Simulation summary

With DFT-HSE06, we obtain for ordered CaHf0.5Ti0.5O3 in I4/m (+2.4% uniaxial deformation along [100], cell otherwise fixed) a calculated E_g (direct) of 4.489 eV, an E_strained − E_unstrained of 5.453 meV/atom and a σ (uniaxial, tension positive) of 6.462 GPa. Calculations on Mo11Co in Immm with MACE-MPA-0 (machine-learned potential) yield a formation energy of 0.07 eV atom⁻¹. With DFT-r2SCAN, we obtain for L12-ordered PtFe3 (↑↑ spin arrangement) a magnetization M of 2.32 μB per atom. As measured, PtFe3 (Cu3Au (L1_2) type, ordered, Pm-3m) has a saturation moment per atom of 2.2 μB (extrapolated to 0 K, magnetization). Calculations on Ga2Ca in P6/mmm with MGGAC yield a calculated E_gap of 0.00 eV. With DFT-PBEsol, we obtain for KInS in Cmcm a density of 3.670 g/cm^3, a mean distance to the closest neighbouring atom of 2.799 Å, a cell parameter a of 3.804 Å, a lattice parameter b of 17.16 Å, a c lattice constant of 5.158 Å and a mean distance between the sulfur site and the 2 closest atoms of 2.608 Å. Calculations on La2YAlO6 in I4/m with MACE-MPA-0 (machine-learned potential) yield a frequency of the lowest Γ-point optical mode (negative values denote imaginary frequencies) of -149.6 cm⁻¹. With r²SCAN+rVV10, we obtain for MoV2Te6 in P-6m2 a highest spin moment of any atom of 1.225 μ_B. With DFT-PBEsol, we obtain for Bi2Zr3Sb in Cmcm a bulk modulus of 99 GPa.